{"formula": "K2ScF5", "sg": "P4/mmm", "xc": "SG4", "remark": "doubtful", "effective mass of electrons [m₀]": 3.70}